Computed values

With HSE06, we obtain for sulfur on a lattice site in diamond cubic silicon (charge +1, spin 1/2, about Td symmetry, nucleus: Si with 4 Si at 2.36 to 2.37 Å, 5.87 Å from the atom with the most spin, mean of 12 alike) a net spin on the atom (in its Voronoi cell) of 0.006 electrons, a net s spin on the atom (in its PAW sphere) of 0.001 electrons and a net p spin on the atom (in its PAW sphere) of 0.001 electrons.
With PBEsol on HSE06 geometries, we obtain for calcium on the gallium site adjacent to beryllium on the gallium site in wurtzite gallium nitride (charge -1, spin 1/2, about C1 symmetry, nucleus: Ga with 4 N at 1.94 to 1.96 Å, 4.46 Å from the atom with the most spin) a net spin on the atom (in its Voronoi cell) of 0.013 electrons.
Calculations on iridium on the zirconium site in monoclinic zirconium dioxide in P21/c, no. 14 (charge 0, spin 1/2, about C1 symmetry, nucleus: Ir with 6 O at 1.94 to 2.12 Å, part of the defect and with the most spin) with PBEsol on HSE06 geometries yield a net spin on the atom (in its Voronoi cell) of 0.658 electrons.
Calculations on W on Ti's site in tetragonal SrTiO3 in I4/mcm (charge +1, spin 1/2, about C1 symmetry, nucleus: Ti with 6 O at 1.88 to 2.02 Å, 3.92 Å from the atom with the most spin) with HSE06 (remark: some of the distortion may be the host's own) yield a net spin on the atom (in its Voronoi cell) of 0.081 electrons, a net s spin on the atom (in its PAW sphere) of 0.001 electrons, a net p spin on the atom (in its PAW sphere) of 0.001 electrons and a net d spin on the atom (in its PAW sphere) of 0.080 electrons.